{"formula": "TaSn2 on 4H-SiC(0001)", "xc": "r2SCAN with HSE06 band edges", "remark": "this method failed its lab check", "electron barrier [eV]": 0.61, "hole barrier [eV]": 2.53}
{"formula": "Ru2Si/Si(100) Schottky junction, with segregated Bi", "xc": "r2SCAN with HSE06 band edges", "remark": "this method failed its lab check", "electron barrier [eV]": 0.43, "hole barrier [eV]": 0.69}
{"formula": "ZrB2/4H-SiC(000-1) Schottky junction", "xc": "r2SCAN with HSE06 band edges", "remark": "this method failed its lab check", "electron barrier [eV]": 0.54, "hole barrier [eV]": 2.59}
{"formula": "4H-SiC/Si0.8Ga0.2O1.38N0.35 interface", "xc": "r2SCAN with hybrid band edges", "remark": "a learned potential made the glass; this method failed a lab check: barrier for electrons", "electron barrier [eV]": 1.738}
{"formula": "tetragonal CuAl2(110) on SiO2(101) [P41212]", "xc": "r2SCAN+rVV10", "shortest distance across [Å]": 1.87, "interface dipole [eV]": -2.04}
{"formula": "Al0.125Ga0.875Sb/CdSe on Al0.125Ga0.875Sb(110)", "xc": "HSE06 with spin–orbit coupling", "hole barrier from the first layer into the second [eV]": 1.454, "computed first layer's gap [eV]": 0.711, "computed second layer's gap [eV]": 1.387}
{"formula": "interface between Ir(111) and LaAlO3(11−20)", "xc": "r2SCAN+rVV10 with HSE06 band edges", "electron barrier [eV]": 2.09}
{"formula": "AlAs1−xSbx (x = 0.5625)/GaAs1−xSbx (x = 0.75) heterojunction (substrate: GaSb(001))", "xc": "HSE06 with spin–orbit coupling", "electron barrier from the first layer into the second [eV]": -0.429, "hole barrier from the first layer into the second [eV]": -0.549, "computed first layer's gap [eV]": 1.303, "computed second layer's gap [eV]": 0.325}